Calculated properties

At the r²SCAN level, the Ta-Nb compound Ta$_{2}$Nb$_{5}$ (space group R$\bar{3}$m, #166) shows a N(E$_{F}$) including spin-orbit coupling of 1.36 per eV per atom and an E$_{coh}$ (SOC) of 6.69 eV atom⁻¹.

According to r²SCAN, NiPd2Pt (space group P4mm) has a R at λ = 450 nm of 63 %, a R at λ = 550 nm of 71 %, a R at λ = 633 nm of 75 % and a R at λ = 650 nm of 75 %.

According to r2SCAN+rVV10, MnP2S8 (space group P-1) has a C24 of 12.7 GPa, a C25 of 1.5 GPa, a C26 of 4.1 GPa, a C34 of 18.2 GPa, a C35 of 3.4 GPa and a C36 of -4.3 GPa.

According to r²SCAN, AgSeF$_{6}$ (space group Fm$\bar{3}$m, #225) has a Re ε$_{r}$ at 633 nm wavelength of -2.3 and an imaginary part of the dielectric function at 633 nm of 0.55.

According to r²SCAN, the Sc-Hf-Co compound Sc$_{2}$HfCo$_{2}$ (space group C2/c, #15) has an elastic shear modulus of 31.0 GPa, an E of 84.6 GPa, a Poisson's ratio σ of 0.36, a density of 7.33 g/cm³, a bulk modulus of 102 GPa and a universal elastic anisotropy index of 0.76.

At the r2SCAN+U level, KVOF3 (space group Pnma) shows an E$_{f}$ of -3.00 eV atom⁻¹.

At the r2SCAN+U+rVV10 level, C4H12CoO9 (space group Cc) shows an effective hole mass 6° away from the [10$\bar{1}$] direction of 13 mₑ and a hole mass 27° off the bc-plane normal of 23 mₑ.

According to HSE06, β-BaO$_{2}$H$_{2}$ has a theoretical bandgap of 6.33 eV.